First-principles data

SG4 gives P substituting for N in Zr6CN in P-31c (1 in 4) (remark: doubtful: it includes the strain energy of another functional's geometry) an energy of substitution of 1.6 eV.